DFT results

formula & space group & case & theory & remark & result \\
\hline
SiOCH model surface of methylated a-SiO$_2$ (2.8 Si-CH$_3$/nm², 1.4 OH/nm²) & - & inhibitor layer of methanesulfonic acid (bound by MeSO3H + OH* → CH3SO3* + H2O), surface cell area 1.45 nm² & ωB97M-V//r2SCAN+rVV10 & r2SCAN+rVV10 missed its lab check on layers' densities and losses; another form might fill its gaps; one patch of a glass that a learned potential made; the slab may have a lower form & θ$_{sat}$, until sites run out or further molecules gain over 0.5 eV less than the first 0.7 molecules per nm² \\
neutral V atom interacting with a neutral Sb atom in vacuum & - & lowest electronic state found, relative to the separated-atom limit & scalar-relativistic ωB97M-V & not checked against measurements & interatomic potential energy U(r) at r = 1.2 Å 73.74 eV; interatomic potential energy U(r) at r = 1.3 Å 48.37 eV; interatomic potential energy U(r) at r = 1.4 Å 31.78 eV; interatomic potential energy U(r) at r = 1.5 Å 20.67 eV; interatomic potential energy U(r) at r = 1.6 Å 13.25 eV; interatomic potential energy U(r) at r = 1.8 Å 4.717 eV \\
gaseous Al(OH2) & - & name: aquaaluminium & ωB97M-V//ωB97X-D3(BJ) & not checked against measurements; a structure keeps a stray imaginary mode; the neutral has a lower form & vertical IE 4.82 eV; adiabatic ionisation potential (AIP) 4.82 eV; AEA with rearrangement upon electron attachment 2.80 eV \\
reaction Cu(dmap)2* + H* → Cu(dmap)* + Hdmap* on Al-terminated θ-CuAl2(001) & - & Hdmap: 1-dimethylamino-2-propanol, dmap: 1-dimethylamino-2-propoxide & optB88-vdW//rev-vdW-DF2 & the same calculation in rev-vdW-DF2 missed its lab check; an earlier saddle may be higher & activation energy E$_a$ (reference: reactants adsorbed separately) 1.45 eV \\
ZrCl$_4$ on NH$_2$/H-terminated Si(100)-(2×1), one of each per dimer, with the NH$_2$ groups all on one side of the dimer row & - & non-dissociative adsorption, θ = 0.85 nm⁻² & r2SCAN+rVV10 & - & q$_{ads}$ (Bader, net) -0.16 e; change in vacuum level on adsorption 1.38 eV \\
loss of F⁻ from SbOF$_3$ on gas-phase electron attachment to leave neutral SbOF$_2$ & - & - & PBE0-D3(BJ)//ωB97X-D3(BJ) & not checked against measurements & 0 K thermochemical limit for the reaction 0.24 eV \\
Ga vacancy near the amorphous Al$_2$O$_3$/amorphous InGa$_3$Zn$_2$O$_8$ interface & - & within non-crystalline InGa$_3$Zn$_2$O$_8$, 2.2 Å from interface no. 1 & TASK & one site in one model; the glass itself may hold the carrier; includes a wider rearrangement of the stack; the same calculation in HSE06 missed its lab check & +1/0 CTL referenced to the VBM of amorphous InGa$_3$Zn$_2$O$_8$ 0.41 eV; 0/-1 CTL referenced to the VBM of amorphous InGa$_3$Zn$_2$O$_8$ 0.51 eV \\
gas-phase reaction MgPhCl → MgCl + Ph & - & - & PBE0-D3(BJ) & not checked against measurements & bond dissociation enthalpy, ΔH_298 284.7 kJ/mol; ΔrS(298 K, 1 bar) 155 J/(mol K) \\
B-doped wurtzite GaN with B on 16.7% of cation sites & - & Ga$_{40}$B$_8$N$_{48}$ SQS (one configuration), (0001) film strained biaxially by +1%, homogeneous +P to -P or reverse switching through the layered hexagonal structure & r2SCAN+rVV10 & - & V/N$_{cation}$ at the transition state 21.74 Å^3; transition-state c/a ratio 1.683; calculated band-gap energy (at the transition state) 2.1 eV \\
a-Si$_3$N$_4$ with 4.3 NH$_2$/nm² and 4.3 NH/nm² & - & reaction N-[C4H8O]* + HfCp2Me2 → N-Hf(C5H5)2Me* + [C4H8O]Me* (HfCp2Me2 = bis(cyclopentadienyl)dimethylhafnium) at a full inhibitor layer of butanal (bound by butanal → C4H8O*; 0.9 per nm²), surface cell area 1.16 nm² & optB88-vdW//r2SCAN+rVV10 & not checked against measurements; a structure isn't fully relaxed; from a constrained structure, not a true saddle; its edge-sharing tetrahedra may be unusually reactive; one patch of a glass that a learned potential made; the slab has a lower form & E$_{TS}$ − E(separated reactants) 3.38 eV; surface reaction barrier starting from the adsorbed state 4.48 eV \\
am-Al$_2$O$_3$ with 7.2 F per nm² of surface & - & ligand transfer F* + Si(CH3)4 → CH3* + SiF(CH3)3, which hands CH3 to a top Al atom (originally bonded to 2 O and 2 F), 1.11 nm² supercell & ωB97M-V//r2SCAN+rVV10 & not checked against measurements; one patch of a glass that a learned potential made; the product has a lower form; the surface is metastable, as it has a lower form & energy of the separated products relative to the separated reactants 0.59 eV; product desorption energy 0.73 eV \\
am-HfO$_2$ with a surface OH concentration of 6.7 per nm² & - & Cl atom (in Cl3Hf; bonded to Hf; one of 2 alike) of the adsorbed product of the step O-H* + HfCl4 → O-HfCl3* + HCl, adsorbate coverage of 0.84 per nm² & PBEsol ΔSCF on r2SCAN+rVV10 geometries & its lab check passed, but had no case like this; one small patch, and a learned potential made the glass; the product may have lower forms & chlorine 2p3/2 ionisation energy referred to the adsorbate-free surface's vacuum level after calibration against a single measured line 203.14 eV \\
(534) symmetric tilt boundary with a Σ25 misorientation about [11$\bar{2}$] in BCC molybdenum & - & - & PBEsol & not checked against measurements & work of separation into two free surfaces 4.90 J/m^2 \\
gas-phase reaction Zr(NMe2)3(NEtMe) → Zr(NHMe)(NMe2)3 + C2H4 & - & - & ωB97M(2)//PBE0-D3(BJ) & not checked against measurements & ΔrH(298 K) 90.8 kJ/mol \\
CH$_4$ adsorption on Ge(100)-2×1 with a single Cl on each atom of every dimer & - & non-dissociative adsorption, θ = 0.78 nm⁻² & r2SCAN+rVV10 & - & energy cost of deforming the surface to its adsorbed geometry 0.00 eV; deformation energy of the adsorbate 0.00 eV; interaction energy between the deformed adsorbate and the deformed surface -0.11 eV; nonlocal correlation contribution to the adsorption energy (dispersion) -0.08 eV; ΔZPE of adsorption 0.02 eV; highest harmonic wavenumber of the adsorbate 3153 cm⁻¹ \\
the gas-phase reaction Zn(tBu)Cl → ZnCl + tBu & - & - & a collision-limit estimate on PBE0-D3(BJ) & not checked against measurements & log10(k∞,max/s⁻¹) at 200 °C -6.9; log10(k∞,max/s⁻¹) at 300 °C -2.3; log10(k∞,max/s⁻¹) at 400 °C 0.9 \\
surface reaction CNH$_2$_ads → CNH_ads + H_ads on NiAl(110), Al/Ni termination & - & - & rev-vdW-DF2 & - & transition-state N–H bond length for the bond being broken 1.46 angstrom; abs(ν$_{imag}$) at the TS, rigid slab 1275 cm⁻¹; net Bader charge on the adsorbate in the activated complex -1.61 e; ZPE correction to E$_a$,fwd -0.18 eV \\
amorphous InGaZnO_x (In/Ga/Zn molar ratio 1/3/6) & - & In atom (bonded to 5 O; 2.72 Å from the defect) at interstitial H (charge -1; as a hydroxyl; nearest metals Ga at 2.4 Å, Zn at 2.6 Å, In at 2.7 Å, In at 2.7 Å and Zn at 3.0 Å) & r2SCAN & such values missed their lab check, which had only other elements; a learned potential made the glass; metals trap two of the electrons, and in HSE06 such forms are almost never as stable as charge +1 & nuclear quadrupole interaction constant C_Q(¹¹⁵In) 241 MHz; asymmetry parameter of the nuclear quadrupole interaction 0.71 \\
iPrOH adsorbed on hydroxylated anatase TiO2(001), with 4.7 terminal OH per nm² & - & coverage 0.78 per nm², intact & ωB97M-V//r2SCAN+rVV10 & not checked against measurements; the real surface's reconstruction is left out & adsorption energy, defined as E(adsorbate/surface) − E(surface) − E(free adsorbate) -0.96 eV \\
($\bar{1}$11)-oriented monoclinic ZrO$_2$ after surface hydroxylation (4.5 × 10¹⁴ OH/cm² in bridging sites) & - & O atom (bonded to C, and to Zr of the surface; accepting an H bond from O) of intact adsorbed acetylacetone (enol), adsorbate coverage of 0.75 per nm² & r2SCAN ΔSCF on r2SCAN+rVV10 geometries & its lab check passed, but had no case like this; at best metastable, as a reacted form is lower; a bond of the surface opens & oxygen 1s ionisation energy referred to the adsorbate-free surface's vacuum level after calibration against a single measured line 535.94 eV; O 1s binding energy shift relative to the substrate peak 1.28 eV; O 1s initial-state shift vs. the substrate line 0.40 eV; core-hole screening contribution to the O 1s BE shift relative to the substrate signal 0.88 eV \\
4H-SiC & P6$_3$mc & Pt replacing Si (PtSi), hexagonal Si site, spin moment 1 μB in charge state +1 and 2 μB in charge state 0 & r2SCAN & the spin is unsure; such values missed their lab check & lattice relaxation energy in charge state +1, starting from the relaxed structure of charge state 0 0.26 eV; HR factor, q = +1, starting at the q = 0 geometry 4.1; effective phonon energy at charge +1, +1/0 configuration coordinate 50 meV; lattice relaxation energy in charge state 0, starting from the relaxed structure of charge state +1 0.27 eV; HR factor, q = 0, starting at the q = +1 geometry 4.1; effective phonon energy at charge 0, +1/0 configuration coordinate 54 meV \\
Co & P6$_3$/mmc & relaxed [2$\bar{1}$$\bar{1}$0] tensile loading at a fixed hydrostatic pressure of −2 GPa, stress and strain measured from equilibrium at that pressure & PBEsol & - & dilatation at 10% applied strain in tension 2.9 % \\
amorphous In-Zn-O with In:Zn = 2:1 & - & O atom (bonded to 2 In and 2 Zn at 2.01 to 2.15 Å), defect-free, melt-quenched sample 1 & r2SCAN with semicore states & such values missed their lab check; a learned potential made the glass & C_Q (e²qQ/h) of ¹⁷O -2.12 MHz \\
one excess Pb atom in hydrogenated a-SiCN at 39 at.% H & - & q = +1, E$_F$ = E$_g$/2 above the VBM, average of the lowest-energy sites of all cells & DD-PBE0 on r2SCAN geometries & not checked against measurements; the glass is a bond-switching model; charge or spin leaves the guest in some cells & E$_{sol}$ (ref. free Pb atom) -0.42 eV \\